According to DFT-r2SCAN, CuAu2Zn [I-4m2] has a σ_abs/V for a small spherical nanoparticle in water at λ = 400–700 nm of 27 μm²/μm³ and a σ_abs/V for a small spherical nanoparticle in water at λ = 700–1350 nm of 1.3 μm²/μm³.

At the DFT-r2SCAN level, LaRhCu [P-6m2, #187] shows a σ_abs/V for a small spherical nanoparticle in water at λ = 400–700 nm of 13 μm²/μm³ and a σ_abs/V for a small spherical nanoparticle in water at λ = 700–1350 nm of 4.2 μm²/μm³.

At the DFT-r2SCAN level, LaPt2Si [Cmcm] shows a σ_abs/V for a small spherical nanoparticle in water at λ = 400–700 nm of 18 μm²/μm³ and a σ_abs/V for a small spherical nanoparticle in water at λ = 700–1350 nm of 8.8 μm²/μm³.

At the DFT-r2SCAN level, BaIr3Sn2 [P6/mmm] shows a σ_abs/V for a small spherical nanoparticle in water at λ = 400–700 nm of 23 μm²/μm³ and a σ_abs/V for a small spherical nanoparticle in water at λ = 700–1350 nm of 5.1 μm²/μm³.